Within PBEsol, on the structure from r2SCAN, of the electrons alone, at long wavelengths, Mg3MnTe4 (I-42m) is found to have a refractive index in PBEsol of 2.501 and a birefringence in PBEsol of 0.007.